Computed values

crystal & case & method & remark & result \\
\hline
gas-phase dissociative ionization e⁻ + MePO3H2 → CH3P(O)OH + OH⁺ + 2 e⁻ & parent molecule: methylphosphonic acid & B2GP-PLYP-D3(BJ)//ωB97X-D3(BJ) & not checked against measurements & thermochemical threshold energy at 0 K 17.97 eV \\
a-SiO₂ surface at a coverage of 4.1 OH/nm² & band of the Si-I stretch of I bonded to Si (mixed with the skeletal bend at SiH2 bonded to I and O; one mode per cell) at the reacting site after the step O-H* + SiH2I2 → O-SiH2I* + HI, 1.5 nm² surface cell & r2SCAN+rVV10 & not checked against measurements; one small patch, and a learned potential made the glass; the product may have lower forms; less sure, as it couples to atoms that were held & infrared intensity (per cell, field normal to the surface) 0.6 km/mol \\
surface reaction CH₃C(CH)CH₃_ads → CH₃C(CH)CH₂_ads + H_ads on single-crystal Cu(111) & - & rev-vdW-DF2 & not checked against measurements & reaction energy (each species adsorbed separately) 0.36 eV \\
reaction Rh(CH3C(O)CHC(CH2)O)(cod)* → Rh(cod)* + CH3C(O)CHC(CH2)O* on Rh(111) & cod: 1,5-cyclooctadiene & RPBE//rev-vdW-DF2 & - & activation barrier from the adsorbed reactant 0.10 eV \\
Ru(0001), with a quarter layer of O in hcp hollows (2×2) & Si atom (in ClHSi; bonded to H and Cl, and to O and Ru of the surface) of reacted SiH2Cl2 (split into ClHSi (on O and Ru), H (on Ru) and Cl (on Ru)), coverage 0.99 per nm² & RPBE ΔSCF on r2SCAN+rVV10 geometries & not checked against measurements; other products may be lower & core-level Si 2p3/2 binding-energy shift (relative to Si bonded to 2 H and 2 Cl in gaseous SiH2Cl2, after adding the adsorbate-free surface's work function) -3.24 eV \\
gas-phase dissociative ionization e⁻ + Mg(OEt) → Mg + OEt⁺ (rearranged) + 2 e⁻ & - & CCSD(T)//ωB97X-D3(BJ) & not checked against measurements & thermochemical threshold energy at 0 K 8.88 eV \\
amorphous form of InGaZnO₄ & Ga atom (bonded to 4 O; 3.76 Å from the defect) at an O vacancy (charge 0; the missing O was bonded to 2 In and 1 Ga; nearest metals In at 1.9 Å, In at 1.9 Å, Ga at 3.0 Å, In at 3.1 Å and Ga at 3.5 Å) & HSE06 on r2SCAN geometries & such values missed their lab check; a learned potential made the glass; the sign means little, as η is near 1 & quadrupole coupling C_Q of ⁷¹Ga -24.6 MHz \\
dicobalt hexacarbonyl tert-butylacetylene adsorbed on bare Ge(100), with buckled dimers (p(2×2)) & 0.78 intact molecules per nm² & r2SCAN+rVV10 & partly dissociated, with a bond stretched by over 18% & net Bader charge on the adsorbate -0.54 e; vacuum level shift on adsorption 0.04 eV \\
amorphous Si3N4 with 4.3 NH2 and 4.3 NH per nm² & reaction N-H* + HfCl4 → N-HfCl3* + HCl at a full inhibitor layer of butyltrihydroxysilane (bound by Si(nBu)(OH)3 + NH2* → SiC4H11O3* + NH3; 3.4 per nm²), 1.16 nm² cell, gas at 10 Pa & transition-state theory on rev-vdW-DF2//r2SCAN+rVV10 & not checked against measurements; an unconfirmed saddle; its edge-sharing tetrahedra may be unusually reactive; one patch of a glass that a learned potential made; the slab has a lower form; with estimated vibrations & log10 of the rate constant of the reaction from the adsorbed state in s⁻¹ (250 °C) -8.9 \\
MoCl dissociation step (MoCl(a) → Mo(a) + Cl(a)) on Mo(321) with an existing silicon adlayer of 16.2 atoms/nm² & supercell area of 1.11 nm² & harmonic transition-state theory on optB88-vdW//rev-vdW-DF2 & the same calculation in rev-vdW-DF2 missed its lab check on clean surfaces' barriers; the surface itself rearranges; the layer rearranges into a higher form than its reference, and a lower one may exist & log10 of the backward rate constant in s⁻¹ (300 °C, per site at unit coverages) 9.1 \\
tetragonal (P42/nmc) Hf₀.₅Zr₀.₅O₂:Ga with Ga at a cation-site fraction of 12.5% and compensating V_O at an O-site fraction of 3.12% & Hf₁₄Zr₁₄Ga₄O₆₂ SQS supercell, one configuration, matched to the polar phase's (111) plane at -2% biaxial strain, own lowest-energy orientation & r2SCAN+rVV10 & the tetragonal cell is distorted, and is tetragonal only on average & density 8.014 g/cm³; effective polar phonon frequency 279 cm-1 \\
an isolated pair of neutral Ga and Tl atoms & lowest electronic state found, relative to the separate atoms & scalar-relativistic Hartree-Fock & not checked against measurements & interaction energy (0.8 Å apart) 540.8 eV; interaction energy (0.9 Å apart) 338.5 eV; interaction energy (1 Å apart) 215.4 eV \\
pair of neutral He and F atoms in vacuum & classical trajectories on the repulsive branch of the lowest potential curve found, at the stated c.m. energy & scalar-relativistic CCSD(T) & not checked against measurements & momentum-transfer cross section (at 100 eV) 0.595 Å²; momentum-transfer cross section (at 300 eV) 0.272 Å²; momentum-transfer cross section (at 1000 eV) 0.0911 Å²; momentum-transfer cross section (at 3000 eV) 0.0245 Å² \\
layer of adsorbed CN on silicon-terminated NiSi₂ (111) & supercell area of 1.15 nm² & RPBE//rev-vdW-DF2 & not checked against measurements; the surface itself rearranges; at best metastable in rev-vdW-DF2; lies above a mixture of thinner and denser layers in rev-vdW-DF2 & mean formation energy per adsorbate (9.5 per nm², against CH4(g), NH3(g) and H2(g)) 3.37 eV \\
reaction TiH(N(CH3)2)2Cl* → Ti(N(CH3)2)2Cl* + H* on Al-terminated γ-TiAl(110) & - & harmonic transition-state theory on optB88-vdW//rev-vdW-DF2 & the same calculation in rev-vdW-DF2 missed its lab check on barriers & log10 of the forward rate constant in s⁻¹ (200 °C) 10.1; log10 of the forward rate constant in s⁻¹ (300 °C) 10.6; log10 of the forward rate constant in s⁻¹ (400 °C) 11.0; log10 of the backward rate constant in s⁻¹ (300 °C, per site at unit coverages) 9.7 \\
RhCl(PF₃)₂_ads + Al_ads → Rh(PF₃)₂_ads + AlCl_ads on (Al,Rh)-terminated RhAl(110) & - & r2SCAN+rVV10//rev-vdW-DF2 & the same calculation in rev-vdW-DF2 missed its lab check & activation barrier from the separately adsorbed reactants 0.24 eV \\